ωB97M-V/C-PCM//B3LYP-D4 run on aqueous reaction of HCl with the Si model cluster SiH3-SiH3 that cleaves its Si–Si bond, 3 further explicit waters, etchant at 1 mol/L, its parts already together, direct path with no adduct (remark: this method missed its lab check; the change with temperature is unreliable) finished: log10 k (Eyring, per bond, k in s⁻¹, 80 °C, 1 M preassociated etchant) = -8.9
RPBE//r2SCAN+rVV10 run on hydroxylated α-cristobalite SiO2(101) with 4.9 single silanols per nm², reaction O-Hf(NEtMe)3* → O-Hf(NEtMe)(NMeCHMe)* + HNEtMe (hydrogen transfer between ligands; following O-H* + Hf(NEtMe)4 → O-Hf(NEtMe)3* + HNEtMe; the grafted Hf is bonded to one O and one OH of the surface), 1.63 nm² cell (remark: not checked against measurements; other bonds change too) finished: reverse barrier from the adsorbed products = 0.66 eV, energetic span of the reaction path, desorption included (largest rise from any state to a later one) = 1.52 eV
detailed balance with unit sticking on r2SCAN+rVV10//rev-vdW-DF2 run on CH3CHCHCCH* on Mo(321) (remark: the same calculation in rev-vdW-DF2 missed its lab check on binding energies) finished: log10 of the desorption rate constant in s⁻¹ at 200 °C = -34.5, log10 of the desorption rate constant in s⁻¹ at 300 °C = -25.0, log10 of the desorption rate constant in s⁻¹ at 400 °C = -18.4
HSE06 on r2SCAN geometries run on interstitial K in porous organosilicate glass (SiCOH) (methyl:Si ratio 2:3), charge +1, mean over cells (remark: not checked against measurements; the glass is a bond-switching model) finished: E_m for migration 10 Å away from the lowest-energy site = 0.44 eV
a mean-field microkinetic model on r2SCAN+rVV10//rev-vdW-DF2 (worse than guessing on published processes) run on thermal ALD of iridium films on Ir(111) from the β-diketonate precursor Ir(acac)(CO)2 with (CH3)2NNH2 as the second reactant, doses: 10 Pa for 2 s then 100 Pa for 10 s, with 5 s purges, acac: acetylacetonate (remark: this model missed its lab check; the model has no sink for the precursor's carbon, so any that stays limits growth; no growth of Ir, with solid C favoured; that may be false, as this functional puts deposition too far uphill; not yet steady) finished: net Ir GPC at 100 °C = 0.00 atoms/nm²
harmonic transition-state theory on optB88-vdW//rev-vdW-DF2 run on reaction Al(CH3)2ClI* + TiI3* → Ti(CH3)I3* + Al(CH3)ClI* on the Al-terminated Al3Ti(110) surface (remark: the same calculation in rev-vdW-DF2 missed its lab check on barriers; only an estimate, as no saddle converged) finished: log₁₀(k_1/s⁻¹), forward step, per site with θ = 1 for each adsorbed reactant, T = 200 °C = 1.6, log₁₀(k_1/s⁻¹), forward step, per site with θ = 1 for each adsorbed reactant, T = 300 °C = 3.3, log₁₀(k_1/s⁻¹), forward step, per site with θ = 1 for each adsorbed reactant, T = 400 °C = 4.5, log10 of the backward rate constant in site⁻¹ s⁻¹ at 300 °C and unit coverages = 2.0
r2SCAN + T-matrix and Boltzmann transport run on indium monophosphide (InP), vacant P lattice site, charge +3, no free-carrier scattering, 1e20 defects/cm³ (remark: this method missed its lab check on dopants that give free carriers; the defect's scattering is probably a little low; a lower structure may have been missed; this charge state may not be the stable one) finished: average inverse relaxation time for phonon-defect scattering at 0.5 THz = 0.44 ns⁻¹, average inverse relaxation time for phonon-defect scattering at 1 THz = 12 ns⁻¹, average inverse relaxation time for phonon-defect scattering at 1.5 THz = 110 ns⁻¹, average inverse relaxation time for phonon-defect scattering at 2 THz = 100 ns⁻¹, average inverse relaxation time for phonon-defect scattering at 3 THz = 85 ns⁻¹
r2SCAN on r2SCAN+rVV10 geometries run on Si(100)-(2×1), with one H on each dimer atom, O atom (bonded to 2 Si of the surface) of reacted N2O (split into N2 (with no bond to the surface) and O (on Si)), coverage 0.85 per nm² (remark: other products may be lower) finished: Bader atomic charge q(O) in the electronic ground state = -1.63 e, atoms-in-molecules (AIM) charge on O with the core vacancy present and its charge counted = -0.95 e, number of electrons gained by the adsorbate on core-hole formation from Bader analysis, which overestimates the charge transfer = 0.31
CCSD(T)//PBE0-D3(BJ) run on gas-phase reaction GeMe2Cl2 → GeMeCl2 + Me finished: bond strength as the dissociation enthalpy at T = 298 K = 337.0 kJ mol⁻¹
ωB97M-V//ωB97X-D3(BJ) run on gas-phase dissociative electron attachment e⁻ + SiH3(hfac) → SiH3 + hfac⁻, hfac: hexafluoroacetylacetonato (remark: not checked against measurements) finished: thermochemical threshold at 0 K = 0.18 eV
r2SCAN+rVV10 run on Rh adatom (single) on Rh(111), top layer Rh_3Ta in composition (remark: not checked against measurements; the program warned about an electronic state; the slab's magnetism may be an artefact; the added element's arrangement is assumed) finished: activation energy for adatom hopping along the easiest direction = 0.594 eV
r2SCAN+rVV10 run on pristine MgO(100) surface, reaction MgCl2(PMe3)2* + 2 H* (on O) → Mg vacancy holding 2 H + MgCl2(PMe3)2(g) at a top Mg atom (originally bonded to 5 O), 1.41 nm² cell (remark: not checked against measurements; a state may be metastable) finished: ΔE_des of the etch product = 2.73 eV
RPBE on rescaled r2SCAN geometries run on tungsten silicide (WSi2) (space group I4/mmm), freestanding 0.68-nm-thick (110)-oriented thin film, 3 atomic layers (remark: this method missed its lab check on elements' work functions) finished: work function = 4.19 eV
transition-state theory with Eckart tunneling on PW6B95-D3(BJ)//ωB97X-D3(BJ) run on metathesis reaction ScCl3 + SiH2Cl2 → ScHCl2 + SiHCl3 in the gas phase (remark: not checked against measurements; in ωB97M-V at 300 °C it's limited by the products' separation, so only an upper bound) finished: log10 of the high-pressure-limit rate constant (cm³ molecule⁻¹ s⁻¹) at 100 °C = -27.1, log10 of the high-pressure-limit rate constant (cm³ molecule⁻¹ s⁻¹) at 200 °C = -23.2, log10 of the high-pressure-limit rate constant (cm³ molecule⁻¹ s⁻¹) at 300 °C = -20.7, log10 of the high-pressure-limit rate constant (cm³ molecule⁻¹ s⁻¹) at 400 °C = -18.9
r2SCAN+rVV10 run on free-standing Hf0.5Zr0.5O2 slab (parent phase: antipolar orthorhombic Pbca, orientation: (001), cation layers: 6), indexed on a 10.0 × 5.2 × 5.1 Å cell, Hf and Zr in alternate planes, bare (remark: not checked against measurements) finished: E_surf (mean of both faces) = 2.13 J/m2, energy difference E − E_m (m: bulk monoclinic P21/c phase) = 604.0 meV per cation, relative energy of the parent bulk polymorph, referenced to bulk monoclinic P21/c = 22.0 meV per cation, absolute value of the vacuum-level discontinuity across the film = 0.00 eV
r2SCAN run on amorphous In2O3, O atom (bonded to 4 In; 3.36 Å from the defect) at interstitial H (charge +1; as a hydroxyl; nearest metals In at 2.5 Å, In at 2.6 Å, In at 2.7 Å, In at 2.8 Å and In at 3.0 Å) (remark: such values missed their lab check; a learned potential made the glass) finished: ¹⁷O NMR quadrupolar coupling parameter C_Q = -3.57 MHz, EFG asymmetry parameter η = 0.56